SevenNet-0 (machine-learned potential) predicts that tetragonal Mg₂CaSn₂S₅ (space group I4/mmm) has a shear modulus (Hill average) of 18.03 GPa, a Young's modulus (Hill average) of 48.88 GPa, an elastic constant C11 of 87.72 GPa, an elastic constant C12 of 47.31 GPa, an elastic constant C13 of 34.81 GPa and an elastic constant C33 of 97.47 GPa.